Computed values

amorphous SiO2 with 4.1 OH per nm², reaction O-H* + SiH3(NiPr2) → O-SiH2(NiPr2)* + H2 (SiH3(NiPr2) = (diisopropylamino)silane), 1.45 nm² cell, gas at 10 Pa by transition-state theory on ωB97M-V//r2SCAN+rVV10 (remark: r2SCAN+rVV10 missed its lab check on sticking probabilities; one patch of a glass that a learned potential made; the adsorbed and transition states count from slightly different forms of the surface; the slab has a lower form; with estimated vibrations) => log10 of the rate constant of the reaction from the adsorbed state in s⁻¹ (250 °C) -4.4
a-Si<sub>3</sub>N<sub>4</sub> with an areal density of 4.3 per nm² for NH<sub>2</sub> and 4.3 per nm² for NH, reaction N-H* + Ru(C6H6)(chd) → N-Ru(chd)(C6H6·H)* (Ru(C6H6)(chd) = (benzene)(1,3-cyclohexadiene)ruthenium), 1.16 nm² supercell, gas pressure 10 Pa by transition-state theory on rev-vdW-DF2//r2SCAN+rVV10 (remark: this method missed its lab check on sticking probabilities; a lower path may exist; its edge-sharing tetrahedra may be unusually reactive; one patch of a glass that a learned potential made; the slab has a lower form; with estimated vibrations) => log10 of the rate constant of the reaction from the adsorbed state in s⁻¹ (250 °C) -3.6
a-HfO<sub>2</sub> with an OH site density of 6.7 sites/nm², reaction O-H* + HfCl4 → O-HfCl3* + HCl at a full inhibitor layer of ethanol (bound by EtOH + OH* → C2H5O* + H2O; 5.9 per nm²), less one molecule per cell,, 1.19 nm² supercell, gas pressure 10 Pa by transition-state theory on rev-vdW-DF2//r2SCAN+rVV10 (remark: not checked against measurements; one patch of a glass that a learned potential made; with estimated vibrations) => log10 of the rate constant of the reaction from the adsorbed state in s⁻¹ (250 °C) 1.2
a-Al<sub>2</sub>O<sub>3</sub> with an OH site density of 7.2 sites/nm², reaction O-H* + Hf(NMe2)4 → O-Hf(NMe2)3* + HNMe2 (Hf(NMe2)4 = tetrakis(dimethylamido)hafnium) at a full inhibitor layer of aniline (bound by aniline + OH* → C6H6N* + H2O; 4.5 per nm²), less one molecule per cell,, 1.11 nm² supercell, gas pressure 10 Pa by transition-state theory on rev-vdW-DF2//r2SCAN+rVV10 (remark: not checked against measurements; from a constrained structure, not a true saddle; one patch of a glass that a learned potential made; the slab has a lower form; with estimated vibrations) => log10 of the rate constant of the reaction from the adsorbed state in s⁻¹ (250 °C) -36.2
pristine Ru(0001), reaction [C6H13S]* + HfCp(NMe2)3 → NMe2* + [C6H13S]Hf(C5H5)(NMe2)2 (HfCp(NMe2)3 = (cyclopentadienyl)tris(dimethylamido)hafnium) at a full inhibitor layer of hexanethiol (bound by HexSH → C6H13S* + ½ H2; 5.7 per nm²), less one molecule per cell,, 1.57 nm² supercell, gas pressure 10 Pa by transition-state theory on rev-vdW-DF2//r2SCAN+rVV10 (remark: not checked against measurements; from a constrained structure, not a true saddle; with estimated vibrations) => log10 of the rate constant of the reaction from the adsorbed state in s⁻¹ (250 °C) -51.8
amorphous TiO2 with 4.1 OH per nm², reaction [C5H7O2]* + HfCl4 → Cl* + [C5H7O2]HfCl3* at a full inhibitor layer of acetylacetone (enol) (bound by Hacac + OH* → C5H7O2* + H2O; 2.0 per nm²), 1.46 nm² cell, gas at 10 Pa by transition-state theory on HSE06-D3(BJ)//r2SCAN+rVV10 (remark: not checked against measurements; a higher saddle may lie on the way; one patch of a glass that a learned potential made; with estimated vibrations) => log10 of the rate constant of the reaction from the adsorbed state in s⁻¹ (250 °C) 0.3
pristine W(110), reaction HfCp(NMe2)3 → Hf(C5H5)(NMe2)2* + NMe2* (HfCp(NMe2)3 = (cyclopentadienyl)tris(dimethylamido)hafnium) at a full inhibitor layer of hexanethiol (bound by HexSH → C6H13S* + ½ H2; 6.1 per nm²), less one molecule per cell,, 1.48 nm² supercell, gas pressure 10 Pa by transition-state theory on optB88-vdW//r2SCAN+rVV10 (remark: not checked against measurements; from a constrained structure, not a true saddle; the inhibitors move aside, over an unknown barrier; the reference layer relaxed to a lower form; with estimated vibrations) => log10 of the rate constant of the reaction from the adsorbed state in s⁻¹ (250 °C) -84.4